{"compound": "O vacancy with added H near the Si4O5N2/Si(001) interface", "system": "in the amorphous Si4O5N2, 4.7 Å away from interface 1", "method": "DFT-r2SCAN", "remark": "one site in one model; not checked against measurements", "E_bind of H (isolated-atom reference, positive = stable against loss of the atom), same charge 0 with and without the atom [eV]": 3.15, "binding energy relative to an isolated H atom with the Fermi level at Si midgap (positive = bound) [eV]": 3.15, "binding energy E_b with respect to a free H atom (E_F at the Si CBM, E_b > 0 if bound) [eV]": 3.15}
{"compound": "H-containing O vacancy near the interface of Al2O3 on an As-terminated In0.5Ga0.5As(001) surface", "system": "a-Al2O3, 5.2 Å from interface 1 = upper As-terminated In0.5Ga0.5As(001) surface in contact with Al2O3", "method": "DFT-r2SCAN", "remark": "one site in one model; a lower structure may be missing; not checked against measurements", "binding energy of H in the p-type limit (E_F at the In0.5Ga0.5As VBM, free-atom reference, positive if bound) [eV]": 2.80, "energy released on binding a free H atom with the Fermi level in the middle of the In0.5Ga0.5As band gap [eV]": 2.90, "BE w.r.t. free H atom (positive = bound, E_F at In0.5Ga0.5As CB edge) [eV]": 2.99}
{"compound": "regular Ge-Ge bond with an added H atom near the nitrided GeO2/Ge(001) interface", "system": "located in Ge, interface 2 at a distance of 1.1 Å", "method": "DFT-HSE06", "remark": "one site in one model; the passivant doesn't stay bonded at the defect; the defect moves or rebonds away from this site; not checked against measurements", "E_bind of H (isolated-atom reference, positive = stable against loss of the atom), same charge 0 with and without the atom [eV]": 1.90}
{"compound": "H added to a regular Si-Si bond near the interface of SiO2 on Si-strained Si0.5Ge0.5(001)", "system": "within Si0.5Ge0.5, 1.6 Å from interface no. 1", "method": "DFT-r2SCAN", "remark": "one site in one model; its depth differs with its charge; not checked against measurements", "E_bind of H (isolated-atom reference, positive = stable against loss of the atom), same charge 0 with and without the atom [eV]": 1.10, "energy released on binding a free H atom with the Fermi level in the middle of the Si0.5Ge0.5 band gap [eV]": 1.21, "BE w.r.t. free H atom (positive = bound, E_F at Si0.5Ge0.5 CB edge) [eV]": 1.42}
{"compound": "C_O + H near the interface of amorphous Al2O3 on amorphous In3GaZn2O8", "system": "in the amorphous Al2O3, 0.3 Å away from interface 1", "method": "DFT-HSE06", "remark": "one site in one model; not checked against measurements", "E_bind of H (isolated-atom reference, positive = stable against loss of the atom), same charge -1 with and without the atom [eV]": 3.87}
{"compound": "La_Al + H near the interface of amorphous Al2O3 on amorphous InGaZnO4", "system": "in the amorphous Al2O3, 1.1 Å away from interface 1", "method": "HISS", "remark": "one site in one model; includes a wider rearrangement of the stack; not checked against measurements", "E_bind of H (isolated-atom reference, positive = stable against loss of the atom), E_F at the amorphous InGaZnO4 VBM [eV]": 6.29, "H binding energy with E_F at midgap of a-InGaZnO4 (free-atom reference, positive = bound) [eV]": 4.52, "binding energy of H relative to a free H atom (positive if bound), Fermi level at the CBM of amorphous InGaZnO4 [eV]": 2.74}
{"compound": "an O dangling bond (backed by two Hf) with added H near the interface of amorphous HfO2 on monolayer MoS2", "system": "1.2 Å into the amorphous HfO2 from interface 2", "method": "r2SCAN+rVV10", "remark": "one site in one model; a lower structure may be missing; not checked against measurements", "E_bind of H (isolated-atom reference, positive = stable against loss of the atom), same charge 0 with and without the atom [eV]": 4.88, "energy to remove the bound H as a free atom, with E_F at the VBM of monolayer MoS2 [eV]": 4.88, "binding energy (positive if bound) relative to a free H atom, Fermi level at mid-gap of monolayer MoS2 [eV]": 4.04, "E_b (>0 bound, free H atom reference) with E_F at the CBM of ML MoS2 [eV]": 3.17}
{"compound": "C_O + H near the interface of amorphous SiO2 on amorphous InGaZnO4", "system": "in the amorphous SiO2, 1.2 Å away from interface 1", "method": "DFT-r2SCAN", "remark": "one site in one model; includes a wider rearrangement of the stack; an unsure charge correction; the passivant doesn't stay bonded at the defect; the defect moves or rebonds away from this site; not checked against measurements", "E_bind of H (isolated-atom reference, positive = stable against loss of the atom), same charge +4 with and without the atom [eV]": 2.29}